a Si dangling bond (backed by two Ge and one Si) with added NH2 near the interface of HfO2/SiO2 on Si0.75Ge0.25(001) strained to Si, 0.6 Å into the Si0.75Ge0.25 from interface 4, the lower (001) face of Si0.75Ge0.25 against SiO2; DFT-r2SCAN (remark: one site in one model; shallow levels aren't counted; a lower structure may be missing; the passivant also bonds to other atoms); stable charge across the gap of Si0.75Ge0.25: 0.00 e